First-principles data

MgZn4Cd3S2Se2Te4 (space group P1) by hybrid DFT (HSE06) → mean distance from Mg to its 4 nearest neighbours 2.639 Å
Hg2Mg3Se3Te2 (space group #8) by DFT (r2SCAN) → mean distance from Mg to its 4 nearest neighbours 2.671 Å
MgZnCdS2Se (space group Cc) by DFT (r2SCAN) → mean distance from Mg to its 4 nearest neighbours 2.474 Å, mean distance from Zn to its 4 nearest neighbours 2.372 Å
Mg3BeGe4P8 (space group C2) by hybrid DFT (HSE06) → mean distance from Mg to its 4 nearest neighbours 2.495 Å, mean distance from Be to its 4 nearest neighbours 2.274 Å
MgZnGa2Al2O8 (space group Imm2) by DFT-PBEsol → mean distance from Mg to its 4 nearest neighbours 1.960 Å
Mg4ZnS3Se2 (space group #8) by hybrid DFT (HSE06) → mean distance from Mg to its 4 nearest neighbours 2.500 Å
Be2MgZn5S8 (space group #38) by hybrid DFT (HSE06) → mean distance from Mg to its 4 nearest neighbours 2.424 Å
MgPb5Cu4In4 (space group #12) by DFT-PBEsol → mean distance from Mg to its 4 nearest neighbours 2.804 Å, mean distance from Pb to its 4 nearest neighbours 2.916 Å